According to r²SCAN+D3(BJ), the (010) surface of Cu2CdGeSSe3 in Cm (12.0 Å film) has an ionization energy of 5.5 eV.
At the PBEsol level, the Mg3ZnO4 (010) surface in #8 (8.2 Å film) shows an ionization energy of 5.6 eV.
At the HSE06 level, the CaVAs2O8 (100) surface in #12 (8.0 Å film) shows an ionization energy of 7.9 eV.
At the r2SCAN level, the Sr2CoWO6 (100) surface in #87 (8.3 Å film) (remark: not the ground state) shows an ionization energy of 4.2 eV.
At the HSE06+D3(BJ) level, a sheet of GeC in #10 (1 layer) shows an ionization energy of 4.7 eV.
At the HSEsol level, the TlInF3 (110) surface in #12 (8.4 Å film) shows an ionization energy of 6.6 eV.
According to rev-vdW-DF2, the (110) surface of InAlS2 in C2/m (15.2 Å film) has an ionization energy of 5.3 eV.
According to PBEsol, a sheet of Hf2PtSe4Te2 (remark: doubtful) has an ionization energy of 4.6 eV.